Simulation summary

- Y₂PdGa (P4/mmm, #123): N12 DOS within ~0.2 eV of E_F 0.582 states/eV per atom, Fermi velocity averaged over the Fermi surface 4.091 10⁵ m/s
- YNb2B6, (10-10) film, about 14 Å thick ({11-20} on the underlying hexagonal axes), with Ta for the outermost Nb: HISS work function φ 5.5 eV
- Sc3Cu3SiGe2 (P31m): HSE06 DOS within ~0.4 eV of E_F 0.126 states/eV per atom
- stannite-type Cu₂MnGeSe₄: HSE06 maximum local spin moment 4.421 Bohr magnetons
- Ta₂VN₃ (R32, #155): PET-MAD-S 1.6 (machine-learned potential) bulk modulus 338 GPa
- BaSr₂Mg (C2/m, #12), manganese at the magnesium position (Mn_{Mg}), substitution level 1/8: SevenNet-l3i5 (machine-learned potential) substitution energy E_sub 1.6 eV
- Mg3Zn2Sn (P4/mmm), neutral Zn vacancy, 54-atom cell: r2SCAN+rVV10 (remark: doubtful) DOS within ~0.4 eV of E_F 0.294 states/eV per atom
- ScAg₂Zn (Cmcm, #63): PET-OMat-S (machine-learned potential) volume per atom 18 Å³/atom
- Rh₄BiP₃S₄ (R3, #146): WC (remark: doubtful) conduction-band effective mass 0.72 m_e
- AlBP₂ (Pmn2₁, #31), (100)-oriented surface, d_slab = 15.5 Å: HISS computed smallest direct gap 2.592 eV
- InAl₄As₄Sb (R3m, #160), (11-20)-oriented surface, d_slab = 6.2 Å: HISS computed energy gap 1.0 eV
- YInSn (P3m1, #156), (11-20)-oriented surface, d_slab = 6.9 Å: TASK (remark: doubtful) work function φ 4.0 eV
- Cu₂CrSe₄ (I-42m, #121), free-standing 2D crystal, 1L nanosheet: rVV10 electron affinity (EA) 4.9 eV
- HfPdZn₄ (P4/mmm, #123), (101)-oriented surface, d_slab = 11.5 Å: PBEsol work function φ 4.2 eV
- La₂Sb (Pnma, #62), (110)-oriented surface, d_slab = 8.1 Å: HSE06 (remark: doubtful: it includes the strain energy of another functional's geometry) γ_surf 0.7 J/m^2
- Ir₅ZnAl₄ (P4/mmm, #123): mBEEF DOS within ~0.4 eV of E_F 0.155 states/eV per atom
- LaCuS2 (P3m1), (11-20) surface, 8.1 Å film: LDA (remark: doubtful: it includes the strain energy of another functional's geometry) γ_surf 0.6 J/m^2
- ScPt₂Zn₂Ga₂ (R-3m, #166), (0001)-oriented surface, d_slab = 13.8 Å: r2SCAN+SOC (remark: doubtful: it includes the strain energy of another functional's geometry) γ_surf 1.3 J/m^2
- YScZn6 (P4/mmm), neutral Zn vacancy (next to 2 Sc, 4 Y and 8 Zn), 32-atom cell, from the pure elements: r2SCAN+SOC defect formation energy 1.8 eV
- CaPd₂Ga₃ (P6/mmm, #191), aluminum at the gallium position (Al_{Ga}), substitution level 1/18: r²SCAN substitution energy E_sub -0.2 eV
- Ti6V6CrCu2 (Fmmm): MACE-MPA-0 (machine-learned potential) bulk modulus 121 GPa
- Cu2Ag4Au2Al (Cm): SG4 DOS within ~0.4 eV of E_F 0.300 states/eV per atom
- Pb₇S₂Se₂Te₃ (P-1, #2): r2SCAN+rVV10 enthalpy of formation -0.6 eV/atom
- Hf₂Ni₂Zn₃ (C2/m, #12), (001)-oriented surface, d_slab = 11.6 Å: vdW-DF-C09 DOS within ~0.2 eV of E_F 0.600 states/eV per atom